When rhombohedral GaInSSe (R3m, #160) ((0001) biaxial strain, ε = +1.6%) is calculated with HSE06@PBE, the computed direct band gap is 0.897 eV.